Computed values

Formula  Symmetry  System  Method  Remark  Result
Pd6Au2B  P-3m1  -  r2SCAN  -  bulk modulus K 169 GPa
Rb2NaRhF6  No. 225  -  derived from HSE06 under pressure (with r2SCAN+rVV10's cells and pressures)  -  magnitude of the derivative of the HSE06 energy gap with respect to ln V 1.43 eV
PtSi2As2  Cc  -  r2SCAN+rVV10  -  net magnetic moment μ 0.00 Bohr magnetons per atom
Hf3Zr2Ge3  No. 193  -  r2SCAN  -  net magnetic moment μ 0.00 Bohr magnetons per atom
CdIBr  R-3  -  PBE  -  calculated minimum direct band gap 3.02 eV
ZrFe2Co4P4  No. 38  -  r2SCAN  -  bulk modulus K 191 GPa
SrCuCrF7  No. 15  -  r2SCAN  the magnetic order is undecided  net magnetic moment μ 0.00 Bohr magnetons per atom
Rb3ScF6  No. 14  -  HSE06  -  calculated energy band gap 8.62 eV
Rb3FeF5  No. 123  -  r2SCAN+U  -  net magnetic moment μ 0.00 Bohr magnetons per atom
P4S10  No. 146  -  r2SCAN+D4  -  calculated minimum direct band gap 2.99 eV
GeF2  P212121  -  r2SCAN+rVV10  -  shear modulus 12 GPa; E-modulus 29 GPa
CaCu2Si2  No. 139  ISPIN = 1  r2SCAN  -  volumetric mass density 4.62 g/cm³; cohesive energy (E_coh) 4.27 eV per atom; DOS at the Fermi level 0.29 per eV per atom